Simulation summary

| Crystal | Symmetry | Case | Theory | Remark | Result |
|---|---|---|---|---|---|
| Heusler TiFe2Sn | Fm-3m | -2.4% biaxial strain in the (001) plane | vdW-DF-cx | - | near-Fermi-level density of states (DOS, window half-width ≈ 0.2 eV) 0.298 states/eV per atom; average vF 1.646 10⁵ m/s; energy relative to the unstrained structure 21.54 meV atom⁻¹; mean in-plane stress σ∥ (positive = tensile) -10.19 GPa |
| TiHfN2 | P3m1 | on the lattice of TiMoN2 | DFT-PBEsol | - | near-Fermi-level density of states (DOS, window half-width ≈ 0.2 eV) 0.845 states/eV per atom; average vF 2.815 10⁵ m/s |
| Ag₃Bi₂In₃ | No. 6 | (001)-plane biaxial strain: -2% | DFT-PBEsol | - | near-Fermi-level density of states (DOS, window half-width ≈ 0.2 eV) 0.385 states/eV per atom; energy relative to the unstrained structure 1.535 meV atom⁻¹; mean in-plane stress σ∥ (positive = tensile) -0.549 GPa |
| ZrTi4N5 | C2/m | -1% uniaxial strain along [010] | DFT-r2SCAN | - | near-Fermi-level density of states (DOS, window half-width ≈ 0.2 eV) 0.393 states/eV per atom |
| C₂N₃Ti₃V₂ | No. 160 | shear strain of +5.4% between the [0001] and [1-100] directions | PW91 | - | near-Fermi-level density of states (DOS, window half-width ≈ 0.2 eV) 0.430 states/eV per atom |
| Ag₂PdSn | No. 6 | (001) in-plane biaxial strain of +2%, no out-of-plane cell relaxation | PBE+SOC | - | near-Fermi-level density of states (DOS, window half-width ≈ 0.2 eV) 0.409 states/eV per atom |
| Al₂CNZr₄ | No. 164 | - | vdW-DF-C09 | - | near-Fermi-level density of states (DOS, window half-width ≈ 0.2 eV) 0.398 states/eV per atom |
| ordered AlP₀.₅Sb₀.₅ | No. 123 | under 3 GPa pressure | optB88-vdW | - | near-Fermi-level density of states (DOS, window half-width ≈ 0.2 eV) 0.531 states/eV per atom |
| ordered Nb₀.₅Ta₀.₅C | No. 123 | lattice fixed to that of ZrTaC₂ | DFT-r2SCAN | - | near-Fermi-level density of states (DOS, window half-width ≈ 0.2 eV) 0.350 states/eV per atom; average vF 8.480 10⁵ m/s; polycrystalline shear modulus in the Voigt-Reuss-Hill approximation 186.7 GPa; Young's modulus (Voigt–Reuss–Hill average) 444.9 GPa; elastic stiffness c11 478.9 GPa; elastic stiffness c12 126.3 GPa |
| CoCu | No. 156 | (0001)-plane biaxial strain: -1.5% | DFT-r2SCAN | - | near-Fermi-level density of states (DOS, window half-width ≈ 0.2 eV) 0.516 states/eV per atom; near-EF spin polarization -47.85 %; maximum atom-resolved spin moment 1.872 μ_B |
| Au₄In₃Sn | No. 25 | (010) in-plane biaxial strain of +3%, no out-of-plane cell relaxation | DFT-PBEsol | doubtful: the k-mesh, or the interpolation on it, may be too coarse | near-Fermi-level density of states (DOS, window half-width ≈ 0.2 eV) 0.326 states/eV per atom |
| Ge₃Pb | No. 186 | lattice fixed to that of SnGe₃ | DFT-PBEsol | - | near-Fermi-level density of states (DOS, window half-width ≈ 0.2 eV) 0.174 states/eV per atom |
| BiCl₆Cs₂In | No. 123 | shear strain of +3% between the [110] and [001] directions | DFT-r2SCAN | doubtful | near-Fermi-level density of states (DOS, window half-width ≈ 0.2 eV) 0.164 states/eV per atom |
| LiPbSn | No. 194 | - | DFT-PBEsol | doubtful | near-Fermi-level density of states (DOS, window half-width ≈ 0.2 eV) 0.456 states/eV per atom |
| Pt₃Se₅Te | No. 157 | - | r²SCAN+rVV10 | - | near-Fermi-level density of states (DOS, window half-width ≈ 0.2 eV) 0.243 states/eV per atom |
| Ag₂AuIrLu₄ | No. 166 | - | vdW-DF-cx | - | near-Fermi-level density of states (DOS, window half-width ≈ 0.2 eV) 0.569 states/eV per atom |